Within PBE0-D3(BJ), the gas-phase reaction TeBr2 → TeBr + Br is found to have a Te-Br distance to the leaving ligand in the reactant of 2.474 Å, a total Wiberg-Mayer bond order to the leaving ligand of 0.95, a relaxed force constant of the bond that breaks of 201 N/m, a Bader charge on the leaving ligand in the reactant of -0.34 e and an electronic dissociation energy to unrelaxed fragments of 244 kJ/mol.
Within PBE0-D3(BJ), the gas-phase reaction TeMeBr → TeMe + Br is found to have a Te-Br distance to the leaving ligand in the reactant of 2.489 Å, a total Wiberg-Mayer bond order to the leaving ligand of 0.93, a relaxed force constant of the bond that breaks of 200 N/m, a Bader charge on the leaving ligand in the reactant of -0.38 e and an electronic dissociation energy to unrelaxed fragments of 257 kJ/mol.